Crystal  System  Functional  Harmonic wavenumber of the lowest-frequency vibrational mode [1/cm]
gaseous Pd(C8H8F6NO2)2 (C8H8F6NO2 has SMILES COCCN=C(C=C([O-])C(F)(F)F)C(F)(F)F)  corresponding to the crystal of space group P-1 with a primitive cell of 2 formula units, using an ordered model of the disorder  rev-vdW-DF2  17
gaseous C9H27Ge3P (SMILES [CH3][Ge]([CH3])([CH3])[P]([Ge]([CH3])([CH3])[CH3])[Ge]([CH3])([CH3])[CH3])  from the crystal with space group P21/c, 4 formula units per primitive cell, hypothetical packing copied from the Si analogue  rev-vdW-DF2  53
gaseous Al2(C8H15N2)2(Et)4 (C8H15N2 has SMILES CCC(C)N=C1CCC[N-]1)  from the crystal with space group P21/c, 2 formula units per primitive cell  rev-vdW-DF2  33
gaseous Pt(C8H5F3NO)2 (C8H5F3NO has SMILES [O-]C(=Cc1ccccn1)C(F)(F)F)  from the solid, SG P-1, 2 formula units in the primitive cell  rev-vdW-DF2  16